## β-Ga₂O₃, oxygen divacancy, minimum-energy configuration at every charge state
DD-r2SCAN results
remark: not checked against measurements
lowest eigenvalue of the elastic dipole tensor in charge state 0 (positive for lattice expansion): -21.1 eV
intermediate principal elastic dipole component, charge 0 (sign convention: positive = expansive): -3.2 eV
largest principal value of the elastic dipole tensor in charge state 0 (positive for lattice expansion): 1.3 eV

## m-HfO₂, interstitial titanium, minimum-energy configuration at every charge state
DD-r2SCAN results
remark: not checked against measurements
lowest of the three principal elastic dipole components, charge +4, Fermi level pinned to the VBM (positive = lattice dilation): 3.0 eV
intermediate principal value of the elastic dipole tensor (positive = expansive) for charge state +4, Fermi level at the VBM: 16.4 eV
largest principal elastic dipole component, q = +4, Fermi level referenced to and set at the VBM (positive sign for lattice dilation): 30.1 eV

## diamond cubic Si, pair made of substitutional gallium and substitutional gallium, minimum-energy configuration at every charge state
hybrid DFT (HSE06) results
remark: the pair may not be bound
lowest of the three principal elastic dipole components, charge -2, Fermi level pinned to the VBM (positive = lattice dilation): 3.8 eV
intermediate principal value of the elastic dipole tensor (positive = expansive) for charge state -2, Fermi level at the VBM: 4.1 eV
largest principal elastic dipole component, q = -2, Fermi level referenced to and set at the VBM (positive sign for lattice dilation): 4.1 eV

## 4H-SiC, pair made of a phosphorus dopant on a carbon site and interstitial nitrogen, minimum-energy configuration at every charge state
DD-r2SCAN results
remark: not checked against measurements
lowest eigenvalue of the elastic dipole tensor in charge state 0 (positive for lattice expansion): 20.8 eV
intermediate principal elastic dipole component, charge 0 (sign convention: positive = expansive): 25.8 eV
largest principal value of the elastic dipole tensor in charge state 0 (positive for lattice expansion): 48.3 eV

## w-AlN, interstitial hydrogen, minimum-energy configuration at every charge state
DFT (r2SCAN) results
remark: not checked against measurements
lowest of the three principal elastic dipole components, charge -1, Fermi level pinned to the VBM (positive = lattice dilation): 2.5 eV
intermediate principal value of the elastic dipole tensor (positive = expansive) for charge state -1, Fermi level at the VBM: 6.7 eV
largest principal elastic dipole component, q = -1, Fermi level referenced to and set at the VBM (positive sign for lattice dilation): 6.7 eV

## InGaZnO₄ (P2/m, No. 10), pair made of a lithium dopant on a zinc site and a zinc-on-gallium antisite defect, cations ordered, energetically most favourable configuration at each charge
DD-r2SCAN results
remark: not checked against measurements
lowest eigenvalue of the elastic dipole tensor in charge state 0 (positive for lattice expansion): 1.7 eV
intermediate principal elastic dipole component, charge 0 (sign convention: positive = expansive): 4.4 eV
largest principal value of the elastic dipole tensor in charge state 0 (positive for lattice expansion): 12.9 eV

## beta-Si₃N₄ (P6₃/m, No. 176), pair made of a boron dopant on a silicon site and a boron dopant on a silicon site, minimum-energy configuration at every charge state
DD-r2SCAN results
remark: the supercell may bias an open shell's anisotropy; not checked against measurements
lowest of the three principal elastic dipole components, charge -1, Fermi level pinned to the VBM (positive = lattice dilation): -25.8 eV
intermediate principal value of the elastic dipole tensor (positive = expansive) for charge state -1, Fermi level at the VBM: -20.5 eV
largest principal elastic dipole component, q = -1, Fermi level referenced to and set at the VBM (positive sign for lattice dilation): -18.9 eV

## diamond (C), pair made of substitutional nitrogen and substitutional silicon, minimum-energy configuration at every charge state
DFT (r2SCAN) results
lowest of the three principal elastic dipole components, charge -1, Fermi level pinned to the VBM (positive = lattice dilation): 8.4 eV
intermediate principal value of the elastic dipole tensor (positive = expansive) for charge state -1, Fermi level at the VBM: 24.6 eV
largest principal elastic dipole component, q = -1, Fermi level referenced to and set at the VBM (positive sign for lattice dilation): 57.5 eV

## wurtzite GaN (P63mc), interstitial Al, in the lowest form on its migration path
DFT-PBEsol results
remark: a rival form or path lies close; not checked against measurements
lowest of the three principal elastic dipole components, charge +1, Fermi level pinned to the VBM (positive = lattice dilation): 12.5 eV
intermediate principal value of the elastic dipole tensor (positive = expansive) for charge state +1, Fermi level at the VBM: 18.4 eV
largest principal elastic dipole component, q = +1, Fermi level referenced to and set at the VBM (positive sign for lattice dilation): 33.1 eV

## monoclinic ZrO₂, pair made of a chlorine dopant on an oxygen site and a fluorine dopant on an oxygen site, minimum-energy configuration at every charge state
DFT (r2SCAN) results
remark: not checked against measurements
lowest eigenvalue of the elastic dipole tensor in charge state 0 (positive for lattice expansion): 3.1 eV
intermediate principal elastic dipole component, charge 0 (sign convention: positive = expansive): 8.8 eV
largest principal value of the elastic dipole tensor in charge state 0 (positive for lattice expansion): 17.5 eV

## low quartz (SiO₂), interstitial phosphorus, lowest-energy state along the hop path
DFT (r2SCAN) results
remark: a rival form or path lies close; not checked against measurements
lowest of the three principal elastic dipole components, charge -1, Fermi level pinned to the VBM (positive = lattice dilation): 2.9 eV
intermediate principal value of the elastic dipole tensor (positive = expansive) for charge state -1, Fermi level at the VBM: 11.2 eV
largest principal elastic dipole component, q = -1, Fermi level referenced to and set at the VBM (positive sign for lattice dilation): 15.4 eV

## HfZrO₄ (Pc, No. 7), pair made of a lanthanum dopant on a hafnium site and interstitial hydrogen, ordered phase of the alloy, minimum-energy defect configuration at each q
hybrid DFT (HSE06) results
remark: not checked against measurements
lowest of the three principal elastic dipole components, charge -2, Fermi level pinned to the VBM (positive = lattice dilation): 14.0 eV
intermediate principal value of the elastic dipole tensor (positive = expansive) for charge state -2, Fermi level at the VBM: 19.1 eV
largest principal elastic dipole component, q = -2, Fermi level referenced to and set at the VBM (positive sign for lattice dilation): 32.7 eV

## alpha-Al₂O₃, pair made of a nitrogen dopant on an oxygen site and a nitrogen dopant on an oxygen site, minimum-energy configuration at every charge state
DFT (r2SCAN) results
remark: the supercell may bias an open shell's anisotropy; not checked against measurements
lowest of the three principal elastic dipole components, charge +1, Fermi level pinned to the VBM (positive = lattice dilation): 1.0 eV
intermediate principal value of the elastic dipole tensor (positive = expansive) for charge state +1, Fermi level at the VBM: 8.7 eV
largest principal elastic dipole component, q = +1, Fermi level referenced to and set at the VBM (positive sign for lattice dilation): 17.2 eV